First-principles data

At the HISS level, a Si dangling bond (backed by two Ge and one Si) with P in place of the Si near the interface of HfO2/SiO2 on Si0.75Ge0.25(001) strained to Si (Si0.75Ge0.25 side of interface 4, the lower (001) face of Si0.75Ge0.25 against SiO2, 0.6 Å in) (remark: one site in one model; not checked against measurements) shows a passivation reaction energy (negative if exothermic) exchanging atoms with black P and Si (Fermi level at mid-gap of Si0.75Ge0.25) of -1.48 eV.
According to HISS, a Si dangling bond (backed by two O and one Ge) with P in place of the Si near the interface of SiO2 on Ge(001) (depth in a-SiO2 = 1.1 Å, relative to interface 2) (remark: one site in one model; not checked against measurements) has a passivation reaction energy (negative if exothermic) exchanging atoms with black P and Si (Fermi level at mid-gap of Ge) of 1.27 eV.
According to HSE06 hybrid DFT, a Si dangling bond (backed by two Si and one O) with P in place of the Si near the interface of HfO2 on Si(001) (0.6 Å into the silicon from its lower (001) interface with HfO2 (interface 2)) (remark: one site in one model; not checked against measurements) has a passivation reaction energy (negative if exothermic) exchanging atoms with black P and Si (Fermi level at mid-gap of Si) of -0.47 eV.
At the HISS level, a Si dangling bond (backed by two N and one O) with P in place of the Si near the interface of Si4O5N2 on Si(001) (1.9 Å into the amorphous Si4O5N2 from interface 1) (remark: one site in one model; not checked against measurements) shows a passivation reaction energy (negative if exothermic) exchanging atoms with black P and Si (Fermi level at mid-gap of Si) of 1.27 eV.
At the HISS level, a Si dangling bond (backed by three N) with P in place of the Si near the interface of Si3N4 on the polar faces of GaN (1.0 Å from the N-face GaN (000-1) interface (interface 2) into the amorphous Si3N4) (remark: one site in one model; not checked against measurements) shows a passivation reaction energy (negative if exothermic) exchanging atoms with black P and Si (Fermi level at mid-gap of GaN) of 2.16 eV.
According to HSE06 hybrid DFT, a Si dangling bond (backed by three O) with P in place of the Si near the interface of SiO2 on Si(110) (depth in a-SiO2 = 4.3 Å, relative to interface 2) (remark: one site in one model; not checked against measurements) has a passivation reaction energy (negative if exothermic) exchanging atoms with black P and Si (Fermi level at mid-gap of Si) of 0.84 eV.
According to HSE06 hybrid DFT, a Si dangling bond (backed by three N) with P in place of the Si near the interface of SiO2 on Si3N4 (6.8 Å into the amorphous Si3N4 from interface 1) (remark: one site in one model; not checked against measurements) has a passivation reaction energy (negative if exothermic) exchanging atoms with black P and Si (Fermi level at mid-gap of amorphous Si3N4) of 1.98 eV.
According to r2SCAN meta-GGA, a Si dangling bond (backed by three C) with P in place of the Si near the interface of SiO2 on the polar faces of 4H-SiC (0.8 Å into the 4H-SiC from interface 1, the Si face, (0001), of 4H-SiC against SiO2) (remark: one site in one model; not checked against measurements) has a passivation reaction energy (negative if exothermic) exchanging atoms with black P and Si (Fermi level at mid-gap of 4H-SiC) of -0.13 eV.